Simulation summary

| Formula | Symmetry | Case | Functional | Computed E<sub>g</sub> [eV] | measured |
|---|---|---|---|---|---|
| trigonal ZnLiRbTe<sub>2</sub> | P3m1 | - | DFT-PBEsol | 0.7 | - |
| PdPtSn2S8 | P-1 | +3.6% biaxial strain in the (100) plane, other dimensions held | TASK | 0.8 | - |
| half-Heusler IrNbGe | - | [111] axis strained uniaxially by -3% | hybrid DFT (HSE06) | 1.2 | - |
| InAlPAs | R3m | +0.5% biaxial strain in the (0001) plane | N12 | 1.4 | - |
| orthorhombic CoLaSi<sub>3</sub> | Fmm2 | - | DFT (r2SCAN) | 0.0 | - |
| AgAuBr2Cl2 | P-1 | -4.5% biaxial strain in the (001) plane | HSE06+D3(BJ) | 1.3 | - |
| SrGa4O7 | C2/c | +1.6% uniaxial strain along [001], other dimensions held | DFT-PBEsol | 2.6 | - |
| cubic SnAu<sub>2</sub>Mg | Fm-3m | - | hybrid DFT (HSE06) | 0.0 | - |
| orthorhombic MgB<sub>2</sub>C<sub>2</sub> | Pnnm | - | hybrid DFT (HSE06) | 2.3 | - |
| tetragonal BaAl<sub>2</sub>S<sub>4</sub> (barium aluminum sulfide) | I422 | - | DFT (r2SCAN) | 4.2 | BaAl2S4 (cubic, Pa-3): band gap 4.1 eV |
| monoclinic Ta<sub>2</sub>InLuO<sub>8</sub> | Cm | - | LC-ωPBE | 11.2 | - |
| tetragonal GaZn<sub>2</sub>LiS<sub>4</sub> | I-42m | at p = 5 GPa | hybrid DFT (HSE06) | 4.0 | - |
| monoclinic Ga<sub>2</sub>In<sub>2</sub>STe<sub>3</sub> | Pm | - | rVV10 | 0.2 | - |
| KScTi2O6 | Imm2 | - | hybrid DFT (HSE06) | 3.8 | - |
| cubic IrTa<sub>3</sub> | Pm-3n | using the Mo<sub>3</sub>Ir cell parameters | WC | 0.0 | unstrained IrTa3 (A15, Pm-3n): band gap 0 eV (a metal, no gap) |
| Zn2SeTe | P3m1 | - | DFT-PBEsol | 0.5 | ZnSe0.5Te0.5 (alloy, F-43m): band gap 2.3 eV |